Calculated properties

According to r²SCAN, CuMnV₁₀Si₄ in I4̄2m (at 20 GPa) has a lattice constant a of 6.371 Å, a lattice constant c of 9.098 Å, a density of 6.657 g/cm³, a mean distance to the nearest neighbour of 2.303 Å, a shortest distance from V to its first shell of neighbours of 2.168 Å and a longest distance from V to its first shell of neighbours of 2.813 Å.

According to r²SCAN, GaIr₂Ti in I4/mmm (-2% uniaxial strain along [001]) has a lattice constant a of 4.105 Å, a lattice constant c of 6.745 Å, a density of 14.67 g/cm³, a mean distance to the nearest neighbour of 2.656 Å, a shortest distance from Ti to its first shell of neighbours of 2.656 Å and a longest distance from Ti to its first shell of neighbours of 2.903 Å.

According to rVV10, SiS in Cmc21 has a lattice constant a of 3.358 Å, a lattice constant b of 13.40 Å, a lattice constant c of 3.971 Å, a density of 2.236 g/cm³, a mean distance to the nearest neighbour of 2.180 Å and a shortest distance from S to its first shell of neighbours of 2.180 Å. Experiment gives SiS (phase not stated) a density of 1.853 g/cm³ (288 K).

According to GGA-PBEsol, NdGaO3 in Pnma (+1% biaxial strain in the (001) plane) has a lattice constant a of 5.564 Å, a lattice constant b of 7.742 Å, a lattice constant c of 5.355 Å, a density of 7.542 g/cm³, a mean distance to the nearest neighbour of 2.052 Å and a shortest distance from Nd to its first shell of neighbours of 2.336 Å. In the lab, NdGaO3 (perovskite, Pnma) shows a = 3.851 Å (pseudocubic one-formula cell, on the paper's own axes). In the lab, unstrained NdGaO3 (perovskite, Pnma) shows a density of 7.561 g/cm³ (from unit-cell volume).

According to HSE, Hg₃MgS₄ in P4̄3m has a lattice constant a of 5.855 Å, a density of 6.240 g/cm³ and a mean distance to the nearest neighbour of 2.499 Å.

At the GGA-PBEsol level, BiInCuNi₃ in P3m1 shows a lattice constant a of 4.334 Å, a lattice constant c of 5.327 Å, a density of 10.79 g/cm³ and a mean distance to the nearest neighbour of 2.539 Å.

At the r²SCAN level, Pd₅Ni₇Ti₂Sc₂ in I4̄2m shows a lattice constant a of 5.316 Å, a lattice constant c of 15.14 Å, a density of 8.763 g/cm³, a mean distance to the nearest neighbour of 2.626 Å, a shortest distance from Ni to its first shell of neighbours of 2.609 Å and a longest distance from Ni to its first shell of neighbours of 2.728 Å.

At the r²SCAN+rVV10 level, Ge4SeS3 in Cm shows a lattice constant a of 9.097 Å, a lattice constant b of 7.026 Å, a lattice constant c of 7.594 Å, a density of 3.977 g/cm³ and a mean distance to the nearest neighbour of 2.430 Å.